Calculated properties

- RhGa5 in Cmcm: r2SCAN ρλ figure of merit along the worst transport axis 22.8 ×10⁻¹⁶ Ω m²